Calculated properties

We ran PET-OMat-S (machine-learned potential) on Na₂AlScTe₄ (P2/m, No. 10) and found that its formation energy is -0.89 eV atom⁻¹.

We ran DFT-HSE06 on stannite copper zinc silicon sulfide (I4̄2m, No. 121) (-0.8% biaxial strain parallel to (110)) and found that its computed bandgap energy is 2.54 eV. Experiment gives unstrained Cu2ZnSiS4 (orthorhombic, wurtzite-derived, Pmn21) a band gap of 3.04 eV.

When Pd₂AgCu₂In (P3m1, No. 156) is calculated with SevenNet-0 (machine-learned potential), the volume is 15.7 Å^3/atom.

When CsMg₃ZnPAs₂ (Pmm2, No. 25) is calculated with sX-LDA, the computed bandgap energy is 1.43 eV.

When YPdSb₂ (P4/nmm, No. 129) is calculated with HSE12, the computed bandgap energy is 0.00 eV.

We ran MGGAC on CVMo (P3m1, No. 156) and found that its near-Fermi-level density of states (DOS, window half-width ≈ 0.2 eV) is 0.517 states/eV per atom.

We ran PET-OMat-S (machine-learned potential) on tetragonal zircon bismuth orthovanadate (I4₁/amd, No. 141) ((001) in-plane biaxial strain of +2.4%, no out-of-plane cell relaxation) and found that its ΔE vs. the undeformed cell is 10.80 meV atom⁻¹ and its avg. in-plane stress (+ = tension) is 4.441 GPa.

We ran DFT-r2SCAN on NaCaLuH₆ (P6̄, No. 174) (+1.6% biaxial strain parallel to (112̄0)) (remark: doubtful) and found that its conduction-band effective mass is 1.05 mₑ.

We ran DFT-r2SCAN on Y₆ScInN₈ (P2/m, No. 10) (-0.5% biaxial strain parallel to (100)) and found that its first-shell Sc bond distance (max.) is 2.361 Å and its strain along the (100) plane normal is 0.324 %.

When MgHg₂STe₂ (Cm, No. 8) (under 2 GPa) is calculated with DFT-HSE06, the unit-cell edge length a is 14.56 Å, the b is 4.417 Å, the lattice constant c is 6.158 Å, the mass per unit volume is 6.587 g cm⁻³, the nearest-neighbor distance averaged over all atoms is 2.576 Å and the shortest bond length from Mg to its first coordination sphere is 2.401 Å.

We ran DFT-r2SCAN on V₇Mo₂ (C2/m, No. 12) (under 4 GPa) and found that its near-Fermi-level density of states (DOS, window half-width ≈ 0.2 eV) is 1.279 states/eV per atom.

We ran MACE-MPA-0 (machine-learned potential) on a sheet of Sn2NbS6 and found that its formation energy is -0.54 eV atom⁻¹.

When NbVFe6 (P-6m2) is calculated with DFT (LDA), the near-Fermi-level density of states (DOS, window half-width ≈ 0.2 eV) is 1.517 states/eV per atom, the near-EF spin polarization is -20.76 % and the largest local spin magnetic moment μ_spin is 0.705 μ_B.

We ran PET-OMat-S (machine-learned potential) on GaAl₂BSb₄ (Imm2, No. 44) (remark: without LO-TO splitting) and found that its top zone-centre optical mode is 592 cm-1.

When Pb₃Ag₂Zn₂P₄ (P3̄m1, No. 164) is calculated with DFT-PBEsol, the formation energy is 0.01 eV atom⁻¹.

We ran DFT (LDA) on Al₂GeSe (I4̄2d, No. 122) (-2.4% biaxial strain parallel to (001)) and found that its computed bandgap energy is 0.95 eV.